First-principles data

LAK on r²SCAN geometries gives an O atom (bonded to 1 In and 2 Ga; 2.64 Å from the defect) at an O vacancy holding one H (charge -1; as H on metal; the missing O was bonded to 2 In and 1 Ga; nearest metals Ga at 1.6 Å, In at 2.3 Å, Ga at 3.3 Å, In at 3.6 Å and In at 3.7 Å) in underdense amorphous InGaZnO4 of density 4.75 g/cm³ (remark: such values missed their lab check; a learned potential made the glass; metals trap two of the electrons, and in HSE06 such forms are almost never as stable as charge +1) an oxygen-17 quadrupolar coupling C_Q of 4.90 MHz.
LAK on r²SCAN geometries gives an O atom (bonded to 2 In and 1 Ga; 3.39 Å from the defect) at an O vacancy (charge +2; the missing O was bonded to 2 Ga and 1 Zn; nearest metals Ga at 2.1 Å, Zn at 2.4 Å, Zn at 3.1 Å, Ga at 3.2 Å and Zn at 3.5 Å) in amorphous In-Ga-Zn oxide (In:Ga:Zn = 1:1:2) (remark: such values missed their lab check; a learned potential made the glass) an oxygen-17 quadrupolar coupling C_Q of 4.85 MHz.
LAK on r²SCAN geometries predicts that an O atom (bonded to 1 In, 1 Ga and 1 Zn; 1.64 Å from the defect) at interstitial H (charge +1; as a hydroxyl; nearest metals Ga at 2.4 Å, In at 2.6 Å, In at 2.6 Å, Zn at 2.7 Å and In at 2.8 Å) in amorphous In-Ga-Zn oxide (In:Ga:Zn = 3:1:2) (remark: such values missed their lab check; a learned potential made the glass) has an oxygen-17 quadrupolar coupling C_Q of 4.03 MHz.
r2SCAN gives an O atom (bonded to 1 In and 3 Ga; 2.61 Å from the defect) at an O vacancy holding one H (charge +1; as H on metal; the missing O was bonded to 1 In and 2 Ga; nearest metals Ga at 1.8 Å, In at 2.2 Å, Ga at 2.3 Å, Ga at 3.4 Å and Ga at 3.7 Å) in non-crystalline In-Ga oxide of metal composition In:Ga = 1:5 (remark: such values missed their lab check; a learned potential made the glass) an oxygen-17 quadrupolar coupling C_Q of 2.35 MHz and a η (EFG) of 0.71.
r2SCAN predicts that an O atom (bonded to 3 In; 3.40 Å from the defect) at interstitial H (charge -1; as H on metal; nearest metals In at 1.9 Å, In at 2.0 Å, In at 2.7 Å, In at 2.9 Å and In at 3.4 Å) in non-crystalline In-Zn oxide of metal composition In:Zn = 5:1 (remark: such values missed their lab check; a learned potential made the glass; usually not the lowest form at this charge; includes a lasting rearrangement of the glass) has an oxygen-17 quadrupolar coupling C_Q of 5.50 MHz and a η (EFG) of 0.26.
r2SCAN gives an O atom (bonded to 1 In, 1 Ga and 1 Zn; 3.58 Å from the defect) at an O vacancy (charge 0; the missing O was bonded to 2 In and 2 Zn; nearest metals In at 1.7 Å, In at 2.2 Å, Zn at 2.2 Å, Zn at 2.6 Å and In at 3.4 Å) in amorphous mixed oxide of indium, gallium and zinc in the atomic proportions 4:2:3 (remark: such values missed their lab check; a learned potential made the glass) an oxygen-17 quadrupolar coupling C_Q of 5.01 MHz and a η (EFG) of 0.28.
LAK on r²SCAN geometries gives an O atom (bonded to 1 Ga and 2 Zn; 3.42 Å from the defect) at an O vacancy (charge +2; the missing O was bonded to 3 In and 1 Zn; nearest metals In at 2.4 Å, In at 2.5 Å, Zn at 2.7 Å, In at 2.9 Å and Zn at 3.1 Å) in amorphous mixed oxide of indium, gallium and zinc in the atomic proportions 5:1:6 (remark: such values missed their lab check; a learned potential made the glass) an oxygen-17 quadrupolar coupling C_Q of 3.44 MHz.
LAK on r²SCAN geometries predicts that an O atom (bonded to 1 Ga and 3 Zn at 1.92 to 2.04 Å) in amorphous mixed oxide of indium, gallium and zinc in the atomic proportions 1:3:6 (defect-free, melt-quenched sample 1) (remark: such values missed their lab check; a learned potential made the glass) has an oxygen-17 quadrupolar coupling C_Q of -2.54 MHz.
LAK on r²SCAN geometries gives an O atom (bonded to 2 In and 2 Zn; 3.78 Å from the defect) at an O vacancy (charge 0; the missing O was bonded to 1 Ga and 2 Zn; nearest metals Ga at 1.6 Å, Zn at 1.7 Å, Zn at 1.7 Å, Zn at 3.0 Å and Zn at 3.2 Å) in amorphous mixed oxide of indium, gallium and zinc in the atomic proportions 5:1:3 (remark: such values missed their lab check; a learned potential made the glass) an oxygen-17 quadrupolar coupling C_Q of 0.67 MHz.
LAK on r²SCAN geometries predicts that an O atom (bonded to 1 In, 1 Ga and 2 Zn at 1.87 to 2.47 Å) in amorphous In-Ga-Zn oxide (In:Ga:Zn = 2:2:1) (defect-free, quenched sample 4) (remark: such values missed their lab check; a learned potential made the glass) has an oxygen-17 quadrupolar coupling C_Q of 3.67 MHz.
r2SCAN gives an O atom (bonded to 1 Ga and 3 Zn; 2.97 Å from the defect) at an O vacancy holding one H (charge +1; as H on metal; the missing O was bonded to 1 Ga and 3 Zn; nearest metals Zn at 1.7 Å, Zn at 1.8 Å, Zn at 2.6 Å, Ga at 3.2 Å and Ga at 3.2 Å) in non-crystalline Ga-Zn oxide of metal composition Ga:Zn = 1:1 (remark: such values missed their lab check; a learned potential made the glass; includes a lasting rearrangement of the glass) an oxygen-17 quadrupolar coupling C_Q of 1.70 MHz and a η (EFG) of 0.42.
r2SCAN gives an O atom (bonded to 2 In and 1 Ga at 1.82 to 2.13 Å) in non-crystalline In-Ga oxide of metal composition In:Ga = 3:1 (defect-free, melt-quenched sample 3) (remark: such values missed their lab check; a learned potential made the glass) an oxygen-17 quadrupolar coupling C_Q of -3.21 MHz and a η (EFG) of 0.88.
r2SCAN gives an O atom (bonded to 4 Zn; 2.72 Å from the defect) at interstitial H (charge -1; as H on metal; nearest metals Zn at 1.7 Å, Zn at 1.7 Å, Zn at 2.5 Å, Zn at 2.7 Å and Zn at 2.8 Å) in amorphous In-Zn oxide (In:Zn = 1:3) (remark: such values missed their lab check; a learned potential made the glass; usually not the lowest form at this charge) an oxygen-17 quadrupolar coupling C_Q of -1.41 MHz and a η (EFG) of 0.88.
r2SCAN gives an O atom (bonded to 1 In and 3 Zn; 3.12 Å from the defect) at an O vacancy holding one H (charge +1; as H on metal; the missing O was bonded to 4 Zn; nearest metals Zn at 1.8 Å, Zn at 1.8 Å, Zn at 2.4 Å, Zn at 2.9 Å and Zn at 3.1 Å) in non-crystalline In-Zn oxide of metal composition In:Zn = 1:5 (remark: such values missed their lab check; a learned potential made the glass) an oxygen-17 quadrupolar coupling C_Q of 1.26 MHz and a η (EFG) of 0.87.
LAK on r²SCAN geometries gives an O atom (bonded to 4 In; 3.69 Å from the defect) at an O vacancy (charge +2; the missing O was bonded to 3 In; nearest metals In at 1.7 Å, In at 2.3 Å, In at 2.4 Å, In at 3.1 Å and In at 3.3 Å) in amorphous In-Ga-Zn oxide (In:Ga:Zn = 10:1:1) (remark: such values missed their lab check; a learned potential made the glass; includes a lasting rearrangement of the glass; the sign means little, as η is near 1) an oxygen-17 quadrupolar coupling C_Q of 1.95 MHz.
HSE06 on r²SCAN geometries gives an O atom (bonded to 2 Ga and 1 Zn; 2.60 Å from the defect) at interstitial H (charge -1; as H on metal; nearest metals Zn at 1.7 Å, Zn at 1.7 Å, Zn at 2.6 Å, Ga at 2.6 Å and Zn at 3.4 Å) in non-crystalline Ga-Zn oxide of metal composition Ga:Zn = 1:2 (remark: such values missed their lab check; a learned potential made the glass; usually not the lowest form at this charge) an oxygen-17 quadrupolar coupling C_Q of 4.76 MHz.
r2SCAN predicts that an O atom (bonded to 1 In and 2 Zn at 1.87 to 2.06 Å) in amorphous mixed oxide of indium, gallium and zinc in the atomic proportions 2:1:1 (defect-free, melt-quenched sample 5) (remark: such values missed their lab check; a learned potential made the glass) has an oxygen-17 quadrupolar coupling C_Q of 5.11 MHz and a η (EFG) of 0.58.
HSE06 on r²SCAN geometries gives an O atom (bonded to 1 In and 2 Zn; 3.90 Å from the defect) at interstitial H (charge +1; as a hydroxyl; nearest metals Zn at 2.5 Å, In at 2.7 Å, Zn at 2.8 Å, Ga at 3.0 Å and Zn at 3.0 Å) in amorphous mixed oxide of indium, gallium and zinc in the atomic proportions 1:3:2 (remark: such values missed their lab check; a learned potential made the glass) an oxygen-17 quadrupolar coupling C_Q of 5.59 MHz.
LAK on r²SCAN geometries gives an O atom (bonded to 1 In and 3 Zn; 3.39 Å from the defect) at an O vacancy (charge 0; the missing O was bonded to 3 In; nearest metals In at 1.8 Å, In at 1.9 Å, In at 2.7 Å, Zn at 3.0 Å and Zn at 3.3 Å) in non-crystalline In-Zn oxide of metal composition In:Zn = 1:1 (remark: such values missed their lab check; a learned potential made the glass) an oxygen-17 quadrupolar coupling C_Q of -2.03 MHz.
HSE06 on r²SCAN geometries gives an O atom (bonded to 1 In, 1 Ga and 2 Zn; 3.45 Å from the defect) at interstitial H (charge -1; as H on metal; nearest metals Ga at 1.7 Å, Zn at 1.7 Å, Ga at 2.5 Å, Zn at 2.7 Å and Ga at 3.0 Å) in amorphous mixed oxide of indium, gallium and zinc in the atomic proportions 1:2:1 (remark: such values missed their lab check; a learned potential made the glass; usually not the lowest form at this charge; includes a lasting rearrangement of the glass) an oxygen-17 quadrupolar coupling C_Q of -4.10 MHz.
r2SCAN gives an O atom (bonded to 2 In and 1 Ga; 2.57 Å from the defect) at an O vacancy holding two H (charge 0; as two H on metals; the missing O was bonded to 1 In and 2 Ga; nearest metals Ga at 1.8 Å, In at 2.1 Å, Ga at 2.5 Å, Zn at 3.3 Å and Ga at 3.4 Å) in amorphous In-Ga-Zn oxide (In:Ga:Zn = 2:3:1) (remark: such values missed their lab check; a learned potential made the glass) an oxygen-17 quadrupolar coupling C_Q of 5.04 MHz and a η (EFG) of 0.30.
r2SCAN gives an O atom (bonded to 4 In; 3.58 Å from the defect) at interstitial H (charge -1; as a hydroxyl; nearest metals In at 2.9 Å, In at 2.9 Å, In at 2.9 Å, In at 3.0 Å and In at 3.0 Å) in non-crystalline In2O3 (remark: such values missed their lab check; a learned potential made the glass; it may ionize in a larger cell; metals trap two of the electrons, and in HSE06 such forms are almost never as stable as charge +1; includes a lasting rearrangement of the glass) an oxygen-17 quadrupolar coupling C_Q of 1.87 MHz and a η (EFG) of 0.28.
r²SCAN with semicore states gives an O atom (bonded to 2 In and 1 Ga at 1.81 to 2.13 Å) in amorphous In-Ga-Zn oxide (In:Ga:Zn = 2:1:2) (defect-free, quenched sample 4) (remark: such values missed their lab check; a learned potential made the glass) an oxygen-17 quadrupolar coupling C_Q of 5.34 MHz.
HSE06 on r²SCAN geometries gives an O atom (bonded to 2 In, 1 Ga and 1 Zn; 3.15 Å from the defect) at an O vacancy (charge +2; the missing O was bonded to 2 In and 2 Zn; nearest metals In at 2.0 Å, Zn at 2.4 Å, In at 2.7 Å, Zn at 2.8 Å and In at 3.4 Å) in amorphous mixed oxide of indium, gallium and zinc in the atomic proportions 4:1:1 (remark: such values missed their lab check; a learned potential made the glass; includes a lasting rearrangement of the glass) an oxygen-17 quadrupolar coupling C_Q of -1.17 MHz.
LAK on r²SCAN geometries gives an O atom (bonded to 2 In and 2 Zn; 3.64 Å from the defect) at an O vacancy (charge 0; the missing O was bonded to 3 In and 1 Zn; nearest metals In at 1.7 Å, Zn at 1.8 Å, In at 2.2 Å, In at 3.0 Å and In at 3.3 Å) in non-crystalline In-Zn oxide of metal composition In:Zn = 2:1 (remark: such values missed their lab check; a learned potential made the glass; it may ionize in a larger cell) an oxygen-17 quadrupolar coupling C_Q of 1.88 MHz.
r2SCAN predicts that an O atom (bonded to 3 Ga; 2.55 Å from the defect) at an O vacancy (charge +2; the missing O was bonded to 2 In and 2 Ga; nearest metals In at 2.1 Å, Ga at 2.4 Å, Ga at 2.5 Å, In at 2.5 Å and Ga at 3.6 Å) in amorphous In-Ga oxide (In:Ga = 1:2) (remark: such values missed their lab check; a learned potential made the glass) has an oxygen-17 quadrupolar coupling C_Q of 4.16 MHz and a η (EFG) of 0.46.
r2SCAN predicts that an O atom (bonded to 1 Ga and 2 Zn; to 2 Ga and 1 Zn without the defect; 2.34 Å from the defect) at interstitial H (charge -1; as a hydroxyl; nearest metals Ga at 2.4 Å, Ga at 2.4 Å, Zn at 2.9 Å, Ga at 2.9 Å and Ga at 3.3 Å) in non-crystalline Ga-Zn oxide of metal composition Ga:Zn = 5:1 (remark: such values missed their lab check; a learned potential made the glass; metals trap two of the electrons, and in HSE06 such forms are almost never as stable as charge +1) has an oxygen-17 quadrupolar coupling C_Q of 4.91 MHz and a η (EFG) of 0.11.
r2SCAN predicts that an O atom (bonded to 4 Zn; 3.64 Å from the defect) at an O vacancy holding one H (charge +1; as H on metal; the missing O was bonded to 1 Ga and 2 Zn; nearest metals Zn at 1.9 Å, Ga at 1.9 Å, Zn at 2.3 Å, Zn at 3.5 Å and In at 3.6 Å) in amorphous mixed oxide of indium, gallium and zinc in the atomic proportions 1:1:4 (remark: such values missed their lab check; a learned potential made the glass; the sign means little, as η is near 1) has an oxygen-17 quadrupolar coupling C_Q of 2.18 MHz and a η (EFG) of 0.95.
LAK on r²SCAN geometries predicts that an O atom (bonded to 4 In; 3.67 Å from the defect) at an O vacancy (charge 0; the missing O was bonded to 4 In; nearest metals In at 1.7 Å, In at 2.1 Å, In at 2.5 Å, In at 2.6 Å and Ga at 3.8 Å) in non-crystalline In-Ga oxide of metal composition In:Ga = 1:1 (remark: such values missed their lab check; a learned potential made the glass; includes a lasting rearrangement of the glass) has an oxygen-17 quadrupolar coupling C_Q of 1.84 MHz.